Compound & System & Functional & Remark & log10 of the number of barrier crossings per second per free site from the gas at 1 Torr, 400 °C & log10 of the number of barrier crossings per second per free site from the gas at 1 Torr, 600 °C & log10 of the number of barrier crossings per second per free site from the gas at 1 Torr, 800 °C & log10 of the number of barrier crossings per second per free site from the gas at 1 Torr, 1000 °C & log10 of the rate constant in s⁻¹ from the adsorbed state at 400 °C & log10 of the rate constant in s⁻¹ from the adsorbed state at 600 °C \\
\hline
hydrogen-terminated Si(001)-2×1 surface with SB steps in the rebonded configuration & reaction PH3(g) + H* → PH2* + H2(g) (exchange with a surface group; the two bonds swap partners) at a surface Si atom that is rebonded to a step, slab model with a 4.73 nm² lateral cell & transition-state theory on HSE06-D3(BJ)//r2SCAN+rVV10 & not checked against measurements & -10.8 & -7.6 & -5.5 & -4.0 & -3.7 & -0.1 \\